Simulation summary

## MoMgN2 [#194], +2% equibiaxial strain in (0001)
hybrid DFT (HSE06) results
calculated band gap: 0.8 eV

## WTa2Ge2Si4 [#21]
hybrid DFT (HSE06) results
calculated band gap: 0.0 eV

## Ni5Sb [#65]
HISS results
calculated band gap: 0.0 eV

## In2AgNiCu [#8]
HISS+SOC results
calculated band gap: 0.0 eV

## TiZrHfSSe5 [#1]
HSE03 results
calculated band gap: 0.6 eV

## TiCu4Te4 [#121]
B3PW91 results
calculated band gap: 2.1 eV

## ordered VTa0.5Nb0.5C2 [#47]
DFT (PBEsol) results
calculated band gap: 0.0 eV

## SnCaNa2STe3 [#8], +2% equibiaxial strain in (100)
rVV10 results
calculated band gap: 0.8 eV